formula, space group, case, theory, magnetic moment per atom [μB per atom]
Cu2InAlO5, P6_3/mmc, -, r²SCAN, 0.22
EuZnSe2, R-3m, -, LDA (VWN), 1.74
NaMgNiF6, P-31c, -, PBE+U, 0.00
La2ScV, Pmm2, lattice parameters set to La2ScNb values, LDA, 0.32
FePtNi6, Pmm2, +2% biaxial strain in the (010) plane, PBE, 0.88
rutile MnF2, P4_2/mnm, -, PBEsol+U, 0.00
Ta2NbMoCo8, P3m1, -, r²SCAN, 1.25
RuRhCo6, Pmm2, -, LDA, 1.11
Mg2Mn3AlS8, R-3m, lattice parameters set to Mg2Mn3AlSe8 values, revPBE, 0.86
Ni5Co3Al8, Pmmm, -, PBEsol, 0.07
Sc6Fe2Sn, Immm, -, PBE, 0.03
CoAl3, P-6m2, -, r²SCAN, 0.16
MgRuO3, R-3, -, PBEsol, 0.00
V4Ir7Si2, Pbam, -, PBE, 0.15
GaVS2Se2, P-4m2, -4.5% equibiaxial strain in (001), PBE+D3(BJ), 0.16
Sr2RuNbO6, I4/m, -, PBEsol, 0.10